Calculated properties

| Formula | Symmetry | Case | lab value | Method | Remark | Result |
|---|---|---|---|---|---|---|
| TiZrHf₂N₄ | Cm, monoclinic | biaxially strained by -1.5% in the (010) plane | - | DFT (PBE) | - | average volume per atom 11.0 A^3/atom |
| VHfO₄ | P2₁/c, monoclinic | - | - | DFT (PBEsol) | - | formation energy from the elements -2.90 eV/atom |
| α-germanium nitride | - | under biaxial strain of -2.4% in the (0001) plane, other dimensions fixed | - | PET-OMAD-S (machine-learned potential) | - | energy relative to the unstrained structure 19.11 meV per atom; mean in-plane stress σ∥ (positive = tensile) -10.63 GPa |
| MgPbS2 | Pmmn | -2% uniaxial strain along [100] | - | MACE-MPA-0 (machine-learned potential) | - | energy relative to the unstrained structure 2.342 meV per atom; σ (uniaxial, tension positive) -1.661 GPa |
| In₃As₂Sb | P3m1, trigonal | - | - | PBE+D3(BJ) | - | average volume per atom 30.4 A^3/atom |
| MnNbSi | P6̄2m, hexagonal | - | - | DFT-LDA | - | magnetic moment 0.17 μ_B/atom |
| tantalum pentoxide | Cmmm, orthorhombic | P2/m starting geometry | Ta2O5 (phase not stated): formation enthalpy = -489 kcal/mol (298 K) | RPBE | - | formation energy from the elements -2.66 eV/atom |
| B5Al3N8 | P3m1 | - | - | DFT (PBEsol) | - | reciprocal of the direction-averaged inverse hole effective mass 1.010 m_0 |
| CuCoHf₄ | C2/m, monoclinic | uniaxially strained by -1.5% along [010] | - | DFT (PBE) | - | near-Fermi-level density of states (DOS, window half-width ≈ 0.2 eV) 0.761 states/eV per atom; spin polarisation of the electronic states near the Fermi level 3.14 %; largest local spin magnetic moment μ_spin 0.837 Bohr magnetons; energy relative to the unstrained structure 2.043 meV per atom; σ (uniaxial, tension positive) -2.529 GPa |
| TiHfPb₂O₆ | P4mm, tetragonal | - | - | DFT (PBE) | - | lowest optical phonon frequency at Γ (imaginary shown as negative) -62.97 cm-1; average high-frequency dielectric constant 6.447; isotropically averaged refractive index n(λ → ∞) 2.539; birefringence n∥ − n⊥ relative to the optic axis -0.095 |
| GaBP₂ | R3m, rhombohedral | ε = +1% along [0001], all other strain components zero | - | HSE06@PBE | - | theoretical energy band gap 1.05 eV |
| beta-lithium aluminum hydride | - | - | - | HSE06@PBE | - | theoretical energy band gap 4.87 eV |
| Hf₂SSe₂Te | Cm, monoclinic | - | - | PBE+D3(BJ) | doubtful | near-Fermi-level density of states (DOS, window half-width ≈ 0.2 eV) 0.090 states/eV per atom |
| Pd₂Pt₄GeSi₂ | Immm, orthorhombic | - | - | r2SCAN meta-GGA | - | maximum distance from Ge to its first-shell neighbors 2.553 Å |
| Pd₃Ni₃Sb₂ | I4̄m2, tetragonal | - | - | DFT (PBE) | doubtful | near-Fermi-level density of states (DOS, window half-width ≈ 0.2 eV) 0.543 states/eV per atom |
| BaLaPI₂ | P6̄m2, hexagonal | at p = 6 GPa | - | r2SCAN meta-GGA | - | theoretical lowest direct band-gap energy E_dir 0.588 eV |
| SnZnCu₂O₄ | P4mm, tetragonal | at p = 4.5 GPa | - | r2SCAN+D3(BJ) | - | lattice constant a 3.793 Å; unit-cell edge length c 6.973 Å; ρ_calc 6.209 g/cm³; mean nearest-neighbour (NN) spacing 1.964 Å; minimum first-shell distance around Cu 1.922 Å; maximum distance from Cu to its first-shell neighbors 1.932 Å |
| SnPb₄SeTe₄ | Imm2, orthorhombic | uniaxially strained by +2.4% along [001] | - | GFN1-xTB (tight binding) | - | average volume per atom 28.4 A^3/atom |
| Nb₅C₂N₃ | R3̄m, rhombohedral | biaxially strained by +1% in the (101̄0) plane | - | DFT (PBE) | - | energy relative to the unstrained structure 3.461 meV per atom; mean in-plane stress σ∥ (positive = tensile) 5.181 GPa |
| ScLuO₂Cl₂ | P4mm, tetragonal | - | - | optB88-vdW | - | theoretical lowest direct band-gap energy E_dir 3.961 eV |
| Ga₄InP₃As₂ | R3m, rhombohedral | uniaxially strained by +2% along [0001] | - | GFN1-xTB (tight binding) | - | average volume per atom 23.6 A^3/atom |
| Mo₂S₃Se | - | nanosheet, -1.2% in-plane biaxial strain | - | r2SCAN meta-GGA | doubtful | E_vac − E_CBM 4.31 eV |
| MoWTe₄ | - | nanosheet, in-plane uniaxial ε = -0.75%, ⊥ shortest lattice translation | - | PET-OMat-S (machine-learned potential) | - | energy relative to the unstrained structure 0.551 meV per atom; 2D uniaxial stress σ (positive in tension) -0.610 N/m |
| HgCdSe₂ | P4̄m2, tetragonal | at p = 1 GPa | - | DFT-LDA | - | lattice constant a 4.255 Å; unit-cell edge length c 5.995 Å; ρ_calc 7.204 g/cm³; mean nearest-neighbour (NN) spacing 2.597 Å; minimum first-shell distance around Cd 2.592 Å; maximum distance from Cd to its first-shell neighbors 2.592 Å |
| stibiocolumbite (SbNbO₄) | - | biaxially strained by +1% in the (001) plane | unstrained SbNbO4 (Pna21): band gap = 3.12 eV (powder) | r2SCAN meta-GGA | - | theoretical energy band gap 2.99 eV |
| PbSi4Ge5 | I-4m2 | - | - | GFN1-xTB (tight binding) | - | compression modulus 69 GPa |
| trititanium pentoxide | C2/m, monoclinic | biaxially strained by +0.5% in the (100) plane | - | GFN1-xTB (tight binding) | - | near-Fermi-level density of states (DOS, window half-width ≈ 0.4 eV) 0.872 states/eV per atom; energy relative to the unstrained structure 0.564 meV per atom; mean in-plane stress σ∥ (positive = tensile) 1.050 GPa |
| VHfN₂F₂ | Pm, monoclinic | applied [100]–[010] shear of +0.75% | - | DFT (PBEsol) | - | mean nearest-neighbour (NN) spacing 1.968 Å; minimum first-shell distance around Hf 2.010 Å; maximum distance from Hf to its first-shell neighbors 2.237 Å |
| AlGa₂In₂As₅ | R3m, rhombohedral | R3m configuration, 14% heteroatomic pairs | - | PBE+D3(BJ) | doubtful: it includes the strain energy of another functional's geometry | energy relative to the R3m ordering with 43% unlike pairs -0.543 meV per atom |
| AlGaInP₃ | P3m1, trigonal | P3m1 configuration, 33% heteroatomic pairs | - | DFT (PBE) | - | average volume per atom 22.6 A^3/atom |
| tin monoxide | Pmn2₁, orthorhombic | uniaxially strained by -1% along [001] | unstrained SnO (P4/nmm): band gap = 0.7 eV (indirect, approximate) | PBEsol+D3(BJ) | - | theoretical energy band gap 1.22 eV |
| rhombohedral TaBiBa₂O₆ | - | under biaxial strain of +2% in the (0001) plane, other dimensions fixed | - | DFT (PBE) | - | mean nearest-neighbour (NN) spacing 2.224 Å; minimum first-shell distance around O 2.031 Å; maximum distance from O to its first-shell neighbors 2.031 Å |